At the HSEsol level, TiPtSi (F-43m) shows a computed band-gap energy of 1.67 eV.
At the WC level, the (10-10) surface of LaYO3 (R32) (6.9 Å film) shows an electron affinity of 1.10 eV.